Calculated properties

Task: estimate the AK13 result for rhombohedral Rb₄ZnSb₂ (space group R3̄m).
Answer: average electronic part of the relative permittivity 3.730 and polarization-averaged long-wavelength refractive index 1.931

Task: estimate the r2SCAN result for Ba2Bi2O2S3 (space group C2/m) (-0.75% biaxial strain in the (100) plane) (remark: without LO-TO splitting).
Answer: highest phonon wavenumber at q = 0 (without LO–TO splitting) 570 cm-1

Q: What does PET-MAD-S 1.6 (machine-learned potential) give for orthorhombic GaInNAs (space group Pmn2₁)?
A: The formation energy is -0.25 eV per atom.

Q: What does PBEsol give for rhombohedral In₂Al₃P₄As (space group R3m)?
A: The electron effective mass m* is 0.36 m_e.

Q: What does PBEsol give for rhombohedral LaAuSeTe (space group R3̄m)?
A: The calculated VBM–CBM gap is 0.00 eV.

Q: What does AM05 give for hexagonal CsAlSi (space group P6̄m2)?
A: The elastic constant C33 is 52.24 GPa, the elastic constant C44 is 11.95 GPa, the isotropic Poisson ratio (VRH) is 0.228, the speed of sound (longitudinal, polycrystalline) is 4.322 km/s, the polycrystalline transverse sound velocity is 2.566 km/s and the elastic Debye temperature θ_D is 266.1 K.

Task: estimate the PBEsol result for rhombohedral Pb₃Sn₂S₄Se (space group R3m) ((0001) biaxial strain, ε = +1.6%) (remark: without LO-TO splitting).
Answer: highest phonon wavenumber at q = 0 (without LO–TO splitting) 226 cm-1

Q: What does PBEsol give for orthorhombic HfTaAl₂ (space group Cmmm) (at the lattice parameters of TiTaAl₂)?
A: The lowest zone-center optical phonon frequency (negative if imaginary) is 82.20 cm-1, the electron-phonon coupling constant λ is 0.554 and the electronic mean free path at T = 300 K is 7.348 nm.

Task: estimate the vdW-DF-cx result for trigonal Sb₃AlN₃P (space group P3m1) (remark: doubtful: the gap is so narrow that the bands may be crossed or inverted).
Answer: calculated VBM–CBM gap 0.06 eV

Q: What does TASK give for tetragonal BeSe (space group P4₂/mnm)?
A: The calculated VBM–CBM gap is 4.24 eV.
As measured, BeSe (F-43m) has a band gap of 4.0 eV.

Q: What does mTASK give for BaSrI2Br2 (space group Pmn21)?
A: The electron effective mass m* is 0.58 m_e.

Task: estimate the PBEsol result for monoclinic Cd₂Si₂P₃As (space group C2).
Answer: calculated E_g (direct) 1.166 eV

Q: What does r²SCAN+D3(BJ) give for hexagonal K₄Na₂AsP (space group P6̄m2)?
A: The calculated VBM–CBM gap is 0.70 eV.

Q: What does PET-OMAD-S (machine-learned potential) give for tetragonal Sc₆AlSn (space group P4/mmm)?
A: The bulk modulus B_0 is 61 GPa.

Q: What does PBEsol+SOC give for tetragonal NiCo₂Ga₃ (space group P4/mmm)?
A: The N(E) within ~0.2 eV of E_F is 0.526 states/eV per atom.

Q: What does PET-OMat-S+D3(BJ) (machine-learned potential) give for Li4CaAs2 (space group R-3m) (remark: without LO-TO splitting)?
A: The highest phonon wavenumber at q = 0 (without LO–TO splitting) is 476 cm-1.

Task: estimate the rMS-RPBEl result for monoclinic Ag₂Al₂SeS₃ (space group C2).
Answer: mixing enthalpy with respect to I4̄2d AgAlSe₂ and I4̄2d AgAlS₂ 3.960 meV/atom

Q: What does r2SCAN give for ReRh2 (space group Cmcm) (-1% biaxial strain in the (010) plane) (remark: without LO-TO splitting)?
A: The highest phonon wavenumber at q = 0 (without LO–TO splitting) is 273 cm-1.

Q: What does vdW-DF give for CuIn2Sn2 (space group Fmm2)?
A: The cell volume per atom is 26.7 Å³ per atom.

Q: What does r²SCAN+rVV10 give for tetragonal Sn₃Si₅ (space group I4̄2m)?
A: The cell volume per atom is 25.1 Å³ per atom.

Q: What does SG4 give for rhombohedral In₃GaP₂Sb₂ (space group R3m) ((0001) biaxial strain, ε = +3.6%)?
A: The cell volume per atom is 29.6 Å³ per atom.

Q: What does HISS give for Rb4Ta3NbO12 (space group Im-3m)?
A: The calculated VBM–CBM gap is 3.93 eV.

Q: What does N12 give for orthorhombic InGaSe₂ (space group Pmn2₁) (remark: doubtful: it relaxed to a cell whose proportions differ from the given one's by over 8%)?
A: The electron effective mass m* is 0.29 m_e.

Q: What does HSE06 give for HfTi2GeO8 (space group Imm2)?
A: The calculated VBM–CBM gap is 3.26 eV.

Q: What does r2SCAN give for rhombohedral CsRhTe₂ (space group R3̄m)?
A: The formation energy is -0.72 eV per atom.

Task: estimate the r2SCAN result for stannite Cu2HgSiTe4 (space group I-42m) (-0.8% uniaxial strain along [100]).
Answer: lowest zone-center optical phonon frequency (negative if imaginary) 36.08 cm-1

Q: What does r2SCAN give for orthorhombic BaMg₂P₂ (space group Fddd)?
A: The lattice parameter a is 8.381 Å, the lattice parameter b is 10.78 Å, the cell parameter along the c axis is 11.21 Å, the crystallographic density D_x is 3.251 g/cc and the mean nearest-neighbour (NN) spacing is 2.678 Å.

Task: estimate the r²SCAN+rVV10 result for rhombohedral Ge₂S₃ (space group R3̄) (-2% [0001] uniaxial strain).
Answer: lattice parameter a 6.105 Å, cell parameter along the c axis 19.45 Å, crystallographic density D_x 3.831 g/cc, mean nearest-neighbour (NN) spacing 2.404 Å, minimum distance from S to its nearest neighbors 2.393 Å and distance from S to its farthest first-shell neighbor 2.446 Å

Task: estimate the LDA result for BaVNiP2 (space group I-4m2) (remark: doubtful: it includes the strain energy of another functional's geometry).
Answer: formation energy -0.94 eV per atom

Q: What does PBEsol give for tetragonal LiAg₄Br₅ (space group I4/m)?
A: The elastic constant C33 is 71.08 GPa, the elastic constant C44 is 8.31 GPa, the isotropic Poisson ratio (VRH) is 0.386, the speed of sound (longitudinal, polycrystalline) is 3.137 km/s, the polycrystalline transverse sound velocity is 1.353 km/s and the elastic Debye temperature θ_D is 161.2 K.

Q: What does HSE06 give for monoclinic RbAgI₂O₆ (space group Pm)?
A: The calculated VBM–CBM gap is 4.08 eV.

Q: What does r2SCAN give for BaCa2Y (space group P4/mmm) (remark: without LO-TO splitting)?
A: The highest phonon wavenumber at q = 0 (without LO–TO splitting) is 154 cm-1.